Simulation summary

B2Ba3O6P2Sr3 (space group No. 187)
functional: HISS
remark: doubtful: it includes the strain energy of another functional's geometry
enthalpy of mixing ΔH_mix from the P63/mmc end members Sr3BPO3 and Ba3BPO3: 18.10 meV/atom